## ZnSiS3, freestanding sheet, at the lattice parameters of CdSiS3
PBE results
density of states at the Fermi energy: 0.228 states/eV per atom

## YSe in Fm-3m, no. 225, at the lattice parameters of YS
vdW-DF2 results
density of states at the Fermi energy: 0.492 states/eV per atom
average electron speed at the Fermi level: 8.619 10⁵ m/s

## α-Sn in Fd-3m, no. 227
r2SCAN results
density of states at the Fermi energy: 0.011 states/eV per atom

## TaWC2 in R-3m, no. 166
PBE results
density of states at the Fermi energy: 0.367 states/eV per atom
average electron speed at the Fermi level: 7.727 10⁵ m/s

## VB in Fm-3m, no. 225
r2SCAN results
density of states at the Fermi energy: 0.216 states/eV per atom
average electron speed at the Fermi level: 4.461 10⁵ m/s

## Zr3Sc in Pm-3m, no. 221, at the lattice parameters of CeZr3
PBE results
remark: doubtful
density of states at the Fermi energy: 1.763 states/eV per atom

## ErNbC2 in R-3m
PBEsol results
density of states at the Fermi energy: 1.761 states/eV per atom
average electron speed at the Fermi level: 0.957 10⁵ m/s
near-E_F spin polarization: -89.14 %
largest atomic spin magnetic moment: 2.735 Bohr magnetons

## Si2CGe in R3m, +3% uniaxial strain along [0001], other dimensions held
LDA results
density of states at the Fermi energy: 0.217 states/eV per atom
average electron speed at the Fermi level: 8.328 10⁵ m/s
energy relative to the unstrained structure: 11.31 meV per atom
tension-positive uniaxial stress: 8.323 GPa

## Sb in Im-3m
PBE results
density of states at the Fermi energy: 0.625 states/eV per atom
average electron speed at the Fermi level: 13.92 10⁵ m/s

## In2SbBi in P4mm, no. 99, at 6 GPa
LDA results
density of states at the Fermi energy: 0.381 states/eV per atom

## Ge2BiGaTe5 in P3m1, no. 156, at 3 GPa
rVV10 results
density of states at the Fermi energy: 0.227 states/eV per atom

## VS2 in P-3m1, no. 164, +3.6% (0001) biaxial strain, out-of-plane dimension fixed
PBE+D3(BJ) results
density of states at the Fermi energy: 0.978 states/eV per atom
average electron speed at the Fermi level: 2.566 10⁵ m/s
energy relative to the unstrained structure: 26.66 meV per atom
average in-plane stress (σ_xx + σ_yy)/2 (tensile > 0): 6.812 GPa

## TaSnSe4 in P2/m, no. 10
LDA results
density of states at the Fermi energy: 0.501 states/eV per atom

## Ti2Se2STe in P3m1, no. 156
PBE+D3(BJ) results
density of states at the Fermi energy: 0.517 states/eV per atom

## 3C-BaRuO3
PBE results
density of states at the Fermi energy: 0.420 states/eV per atom
near-E_F spin polarization: -6.30 %
largest atomic spin magnetic moment: 1.478 Bohr magnetons

## ScAg4 in I4/m, no. 87, at 8 GPa
PBE results
density of states at the Fermi energy: 0.332 states/eV per atom